First-principles data

GGA-PBEsol run on Al2YInN4 [P3m1, no. 156], neutral indium monovacancy, supercell of 32 atoms (remark: doubtful: the moment doesn't fit the electron count, so bands are partly filled on this k-mesh) finished: net spin moment of the cell = 2.134 μB, largest spin moment on one atom = 0.465 μB
LDA+U run on ordered CuIn0.5Al0.5O2 [R-3m, no. 166], neutral indium monovacancy, supercell of 32 atoms finished: net spin moment of the cell = 3 μB, largest spin moment on one atom = 0.244 μB
LDA run on ordered Ga0.5Al0.5N [R3m, no. 160], tin replacing gallium (site 2 of 4), 25% Sn doping (remark: doubtful: the moment doesn't fit the electron count, so bands are partly filled on this k-mesh) finished: net spin moment of the cell = 0.654 μB, largest spin moment on one atom = 0.291 μB
SCAN run on open-framework Si (Si24), neutral interstitial silicon, supercell of 36 atoms (remark: doubtful) finished: net spin moment of the cell = 0.220 μB, largest spin moment on one atom = 0.040 μB
GGA-PBE run on In2GaAlP4 [P3m1], Hg substituting for Al, 1 in 4 (remark: doubtful) finished: net spin moment of the cell = 0.214 μB, largest spin moment on one atom = 0.015 μB
GGA-PBE run on 8H-SiC, nitrogen replacing carbon (site 1 of 4), 12.5% N doping (remark: doubtful) finished: net spin moment of the cell = 0.340 μB, largest spin moment on one atom = 0.055 μB
GGA-PBEsol run on cuprite (Cu2O), nickel replacing copper, substitution level 1/16 finished: net spin moment of the cell = 0.994 μB, largest spin moment on one atom = 0.422 μB
LAK run on rock-salt YN, neutral lithium in an interstitial position, supercell of 32 atoms (remark: doubtful) finished: net spin moment of the cell = 0.001 μB, largest spin moment on one atom = 0.000 μB
GGA-PBEsol run on ordered Hf0.75Zr0.25O2 [Pmm2, no. 25], nitrogen replacing oxygen (site 2 of 6), 6.25% N doping finished: net spin moment of the cell = 1 μB
r²SCAN run on ordered Ge0.125Si0.875C [R3m, no. 160], nitrogen replacing carbon (site 2 of 8), 4.17% N doping (remark: doubtful) finished: net spin moment of the cell = 0.363 μB, largest spin moment on one atom = 0.020 μB
GGA-PBEsol run on NaSb3F10 [P63, no. 173], lead replacing antimony, substitution level 1/6 finished: net spin moment of the cell = 0.999 μB, largest spin moment on one atom = 0.279 μB
GGA-PBE run on wurtzite MgTe [P63mc, no. 186], neutral magnesium monovacancy, supercell of 36 atoms (remark: doubtful) finished: net spin moment of the cell = 2 μB
GGA-PBEsol run on Na2SeO4 [Fddd, no. 70], neutral selenium monovacancy, supercell of 28 atoms finished: net spin moment of the cell = 6 μB, largest spin moment on one atom = 1.226 μB
r²SCAN run on ordered ScGa0.5Al0.5S3 [R3, no. 146], neutral scandium monovacancy (site 2 of 2), supercell of 30 atoms (remark: doubtful: the moment doesn't fit the electron count, so bands are partly filled on this k-mesh) finished: net spin moment of the cell = 2.416 μB, largest spin moment on one atom = 0.257 μB
r²SCAN run on GaAl5As6 [Cm], Pb substituting for Al (site 4 of 5), 6.67% Pb (remark: doubtful) finished: net spin moment of the cell = 0.499 μB, largest spin moment on one atom = 0.043 μB
RPBE run on TiMgO3 [C2/m, no. 12], phosphorus replacing oxygen (3-fold site), substitution level 1/18 finished: net spin moment of the cell = 1 μB, largest spin moment on one atom = 0.243 μB